Computed values

| crystal | functional | remark | result |
|---|---|---|---|
| perovskite Ti3AlC(110) on tetragonal CdSiAs2(101) | r2SCAN+rVV10 | this method failed a lab check: work of separation | work of separation 3.00 J m-2 |
| hexagonal AlN(10-10) on triclinic Te3SeO8(001) | r2SCAN+rVV10 | - | work of separation 1.27 J m-2; shortest interatomic distance across the interface 1.81 Å; interfacial dipole shift 1.05 eV |
| cubic LaB6(111) on monoclinic As2Te3(100) | r2SCAN+rVV10 | this method failed a lab check: work of separation | work of separation 0.38 J m-2 |
| B2 VTc(100) on cubic PtP2(100) | r2SCAN+rVV10 | this method failed a lab check: work of separation | work of separation 4.34 J m-2 |
| orthorhombic ScAlO3(110) on hexagonal BN(0001) | r2SCAN+rVV10 | - | work of separation 0.43 J m-2; shortest interatomic distance across the interface 2.54 Å; interfacial dipole shift 0.55 eV |
| I4/mcm CuAl2(110) on P63/mmc WSe2(0001) | r2SCAN+rVV10 | this method failed a lab check: work of separation | work of separation 0.44 J m-2 |
| I4/mmm Ba2ZrS4(001) on P-4m2 AlInAs2(112) [zincblende (110)] | r2SCAN+rVV10 | - | work of separation 0.53 J m-2; shortest interatomic distance across the interface 2.25 Å; interfacial dipole shift -1.53 eV |
| X1-La2SiO5(100) on orthorhombic Si2CN4(100) | r2SCAN+rVV10 | - | work of separation 1.11 J m-2; shortest interatomic distance across the interface 1.66 Å; interfacial dipole shift -1.49 eV |
| rhombohedral NiS(11-20) on orthorhombic Ir2Si(001) | r2SCAN+rVV10 | - | work of separation 2.79 J m-2; shortest interatomic distance across the interface 2.19 Å; V_CPD 0.39 eV |
| W2C(101) (ζ-Fe2N type)/Na(110) interface | r2SCAN+rVV10 | - | work of separation 1.61 J m-2; work of adhesion (capped at twice the metal surface energy) 0.53 J m-2; wetting angle 0 °; equilibrium interface separation deq 1.93 Å |
| tetragonal Cu2WS4(001) on tetragonal CuBSe2(101) | r2SCAN+rVV10 | - | work of separation 0.42 J m-2; shortest interatomic distance across the interface 2.29 Å; interfacial dipole shift -0.23 eV |
| hcp Er(10-11) on cubic TiW(110) [bcc (110)] | r2SCAN+rVV10 | - | work of separation 3.10 J m-2; shortest interatomic distance across the interface 2.79 Å; V_CPD -1.30 eV |